We ran GGA-PBEsol on β-NaBH4 (001) in P42/nmc (film thickness 11.6 Å) and found that its electron affinity (EA) is 0.96 eV.